Crystal	Space group	Method	Single-layer ionization energy (IE) [eV]	Depth of the monolayer conduction band minimum below the vacuum level [eV]	Single-layer thickness (outermost atoms, center to center) [Å]	Bulk layer spacing d [Å]	Shortest interlayer contact distance d_min [Å]
Na₂TcI₈	C2/m, #12	r²SCAN+rVV10	6.36	5.08	3.87	5.94	4.09
CuSbS₂	Pnma, #62	r²SCAN+rVV10	4.96	3.84	5.43	7.44	3.18